Al3Ni2Ti (P4/mmm, tetragonal); MS2; atomic volume 13.1 Å3/atom
Mg2Zn2S3Te (Cmmm); HSE06; density of states N(E) averaged over approximately EF ± 0.2 eV 0.091 states/eV per atom; Voigt–Reuss–Hill shear modulus 41.54 GPa; Hill-averaged Young's modulus 105.4 GPa; VRH Poisson's ratio 0.268; speed of sound (longitudinal, polycrystalline) 5.447 km s⁻¹; polycrystalline shear wave velocity 3.065 km s⁻¹
PbOsBe (I4mm, tetragonal); N12 (remark: without LO-TO splitting); highest phonon wavenumber at q = 0 (without LO–TO splitting) 462 1/cm
CsIF6 (R-3, rhombohedral), under biaxial strain of +2% in the (10-10) plane, other dimensions fixed; PBEsol (remark: without LO-TO splitting); highest phonon wavenumber at q = 0 (without LO–TO splitting) 556 1/cm